1. B2 MgAu (Pm-3m, #221), (110) face, 4.6 Å film: LDA DOS near EF (about ±0.2 eV) 0.438 states/eV per atom
2. WRuO4 (Cmmm): PW91 DOS near EF (about ±0.2 eV) 0.496 states/eV per atom, Voigt–Reuss–Hill shear modulus 103.0 GPa, Young's modulus (Voigt–Reuss–Hill average) 272.4 GPa
3. tetragonal intermetallic Fe2PtNi3 (P4/mmm, #123), (110) face, 5.4 Å film: PBEsol DOS near EF (about ±0.2 eV) 1.269 states/eV per atom, spin polarization ratio near the Fermi energy -47.07 %, maximum local spin moment 2.967 μ_B
4. tetragonal lanthanum rhodium germanide LaRhGe3 (I4mm, #107): WC DOS near EF (about ±0.2 eV) 0.335 states/eV per atom
5. MoAg (P21/m), (010) surface, 10.2 Å film: PBEsol DOS near EF (about ±0.2 eV) 0.648 states/eV per atom
6. LiAg2 (P2/m), (001) surface, 13.5 Å film: PBE DOS near EF (about ±0.2 eV) 0.308 states/eV per atom
7. trigonal niobium molybdenum nitride NbMoN2 (P3m1, #156), (11-20) face, 5.8 Å film: r²SCAN DOS near EF (about ±0.2 eV) 0.603 states/eV per atom
8. TiAlO3 (R3c): r²SCAN DOS near EF (about ±0.2 eV) 0.534 states/eV per atom, spin polarization ratio near the Fermi energy 100 %, maximum local spin moment 0.713 μ_B
9. monoclinic niobium tungsten sulfide NbWS4 (Cm, #8), 2D sheet, 1 layer: optB86b-vdW DOS near EF (about ±0.2 eV) 0.465 states/eV per atom
10. tetragonal lanthanum antimonide La2Sb (I4/mmm, #139), (100) face, 6.9 Å film: PBE DOS near EF (about ±0.2 eV) 1.455 states/eV per atom
11. orthorhombic ordered NbAs0.5P0.5 (Imm2, #44), (010) face, 6.8 Å film: RPBE DOS near EF (about ±0.2 eV) 0.586 states/eV per atom
12. tetragonal intermetallic AgCoAl (I4mm, #107), (110) face, 10.2 Å film: r²SCAN DOS near EF (about ±0.2 eV) 0.586 states/eV per atom
13. intermetallic Al3Ag, (111)-oriented film, about 9 Å thick: PBEsol (remark: doubtful) DOS near EF (about ±0.2 eV) 0.359 states/eV per atom
14. orthorhombic SrCuO2, (001) face, 6.0 Å film: PBE DOS near EF (about ±0.2 eV) 0.728 states/eV per atom
15. PtNiSi (I-4m2), (100) surface, 3.9 Å film: PBEsol DOS near EF (about ±0.2 eV) 0.524 states/eV per atom
16. AuCu3-type ScIn3, (111) face, 7.7 Å film: r²SCAN (remark: doubtful) DOS near EF (about ±0.2 eV) 0.612 states/eV per atom
17. Nb, (001)-oriented film, about 10 Å thick, with Ti for the outermost Nb: PW91 DOS near EF (about ±0.2 eV) 1.272 states/eV per atom
18. K, (001)-oriented film, about 8 Å thick, with Cs for the outermost K: PBE+SOC (remark: doubtful) DOS near EF (about ±0.2 eV) 1.139 states/eV per atom
19. HfWO4 (Cmmm), (010) surface, 7.0 Å film: PBE DOS near EF (about ±0.2 eV) 0.656 states/eV per atom
20. L21 Ni2MnSn, (110) face, 8.6 Å film: PBE DOS near EF (about ±0.2 eV) 0.653 states/eV per atom, spin polarization ratio near the Fermi energy -30.63 %, maximum local spin moment 3.864 μ_B
21. orthorhombic intermetallic TiTaAl4 (Amm2, #38), (010) face, 7.9 Å film: r2SCAN+SOC DOS near EF (about ±0.2 eV) 0.463 states/eV per atom
22. tetragonal intermetallic ZrGa3 (I4/mmm, #139): r²SCAN DOS near EF (about ±0.2 eV) 0.265 states/eV per atom, average vF 7.861 10⁵ m/s
23. WC-type MoP: optB88-vdW DOS near EF (about ±0.2 eV) 0.398 states/eV per atom, average vF 6.058 10⁵ m/s
24. intermetallic Pd3In, (100)-oriented film, about 8 Å thick ({110} on the underlying tetragonal axes): PW91 DOS near EF (about ±0.2 eV) 0.546 states/eV per atom
25. ZrTiSi2 (Pmn21): rev-vdW-DF2 DOS near EF (about ±0.2 eV) 0.294 states/eV per atom
26. niobium tungsten silicide NbWSi4, (100)-oriented film, about 8 Å thick ({001} on the underlying tetragonal axes): PBEsol DOS near EF (about ±0.2 eV) 0.577 states/eV per atom
27. monoclinic zirconium selenide ZrSe3 (P21/m, #11): PBE+D3(BJ) DOS near EF (about ±0.2 eV) 0.097 states/eV per atom
28. orthorhombic intermetallic SrZrAg2Ga2 (Imm2, #44): PBE DOS near EF (about ±0.2 eV) 0.691 states/eV per atom, Voigt–Reuss–Hill shear modulus 31.41 GPa, Young's modulus (Voigt–Reuss–Hill average) 81.08 GPa
29. orthorhombic tungsten molybdenum silicide W2MoSi6 (Fmmm, #69), (100) face, 4.6 Å film: r²SCAN DOS near EF (about ±0.2 eV) 0.476 states/eV per atom
30. hexagonal Ni2AsBi (P-6m2, #187): PBEsol DOS near EF (about ±0.2 eV) 0.606 states/eV per atom, average vF 5.603 10⁵ m/s, Voigt–Reuss–Hill shear modulus 34.70 GPa, Young's modulus (Voigt–Reuss–Hill average) 95.30 GPa, C11 171.1 GPa, C12 100.6 GPa
31. hR6-CaSi2, (11-20) face, 5.8 Å film: PBEsol DOS near EF (about ±0.2 eV) 0.443 states/eV per atom
32. TiCuAl2 (Pmn21), (100) surface, 4.1 Å film: LDA DOS near EF (about ±0.2 eV) 0.863 states/eV per atom